First-principles data

## Tl3Cd2SbO6 in C2/m
DFT (r2SCAN) results
Sb 5s electron count per atom (filled states): 0.7
band center ε_5s − E_VBM of occupied Sb states: -7.86 eV
Sb 5p electron count per atom (filled states): 1.1
band center ε_5p − E_VBM of occupied Sb states: -4.35 eV
O 2p electron count per atom (filled states): 5.1
band center ε_2p − E_VBM of occupied O states: -2.48 eV

## Sc6CoSb2 in P-62m
DFT (r2SCAN) results
Sb 5p electron count per atom (filled states): 4.1
centre of gravity of the occupied Sb 5p states with respect to the Fermi energy: -3.33 eV

## Tl3AgU2Te6 in C2/m
r2SCAN+rVV10 results
Tl 6s electron count per atom (filled states): 1.9
centre of gravity of the occupied Tl 6s states with respect to the Fermi energy: -5.02 eV
Tl 6p electron count per atom (filled states): 1.1
Ag 4d electron count per atom (filled states): 9.9
centre of gravity of the occupied Ag 4d states with respect to the Fermi energy: -3.80 eV
U 6d electron count per atom (filled states): 2.5

## La4Y3S8 in C2/m
r2SCAN+rVV10 results
La 5d electron count per atom (filled states): 2.1
La 4f electron count per atom (filled states): 0.2
centre of gravity of the occupied La 4f states with respect to the Fermi energy: -2.94 eV
Y 4d electron count per atom (filled states): 1.9
S 3p electron count per atom (filled states): 4.6
centre of gravity of the occupied S 3p states with respect to the Fermi energy: -4.51 eV

## C12H16N2O6S2 in P21/c
r2SCAN+rVV10 results
N 2p electron count per atom (filled states): 3.9
band center ε_2p − E_VBM of occupied N states: -7.51 eV
S 3p electron count per atom (filled states): 1.5
band center ε_3p − E_VBM of occupied S states: -6.85 eV

## Y3Fe2CoNi6 in R-3m
DFT (r2SCAN) results
Ni 3d electron count per atom (filled states): 8.8
centre of gravity of the occupied Ni 3d states with respect to the Fermi energy: -2.13 eV

## La2Pd3PtAl4 in P-4m2
DFT (r2SCAN) results
La 5d electron count per atom (filled states): 2.1
centre of gravity of the occupied La 5d states with respect to the Fermi energy: -2.39 eV
La 4f electron count per atom (filled states): 0.2
centre of gravity of the occupied La 4f states with respect to the Fermi energy: -1.99 eV
Pd 4d electron count per atom (filled states): 9.3
centre of gravity of the occupied Pd 4d states with respect to the Fermi energy: -3.65 eV

## FeCoP in P-62m
DFT (r2SCAN) results
Fe 3d electron count per atom (filled states): 7.0
centre of gravity of the occupied Fe 3d states with respect to the Fermi energy: -2.17 eV
Co 3d electron count per atom (filled states): 7.9
centre of gravity of the occupied Co 3d states with respect to the Fermi energy: -2.11 eV
P 3p electron count per atom (filled states): 3.7
centre of gravity of the occupied P 3p states with respect to the Fermi energy: -5.61 eV